Computed values

| compound | symmetry | theory | energy to lift an f electron into the empty bands, in the Hubbard-I limit [eV] |
|---|---|---|---|
| Tm₂Ni₂Cd₃ | Cmmm, #65 | PBEsol | 4.5 |